First-principles data

HSE06, on the structure from r2SCAN, of the electrons alone, at long wavelengths gives GdB3O6 (C2/c) an optical anisotropy Δn of 0.087 and a refractive index (RI) of 1.755. HSE06, on the structure from r2SCAN+U, of the electrons alone, at long wavelengths gives NiTi2O5 (Cmcm) an optical anisotropy Δn of 0.105 and a refractive index (RI) of 2.193.